First-principles data

| Crystal | Symmetry | System | Method | Remark | Result |
|---|---|---|---|---|---|
| tetragonal ordered CdSn0.5Si0.5As2 | I-42m | - | PBEsol+D3(BJ) | - | N(E) within ~0.2 eV of EF 0.122 states/eV per atom |
| rhombohedral YHfN2 | R-3m | - | DFT-LDA | - | N(E) within ~0.2 eV of EF 0.213 states/eV per atom; mean carrier speed at the Fermi energy 9.088 10⁵ m/s |
| Sn7C | P-43m | +4.5% shear strain between [001] and [110] | TM | doubtful: the cell isn't fully relaxed | N(E) within ~0.2 eV of EF 0.372 states/eV per atom; elastic strain energy 1.954 meV atom⁻¹; τ 0.713 GPa |
| hexagonal CSi3 | P-6m2 | (0001) plane strained biaxially by +2.25% | HSE06 hybrid DFT | - | N(E) within ~0.2 eV of EF 0.080 states/eV per atom; elastic strain energy 12.11 meV atom⁻¹; average of the two in-plane principal stresses (tension taken as positive) 5.634 GPa |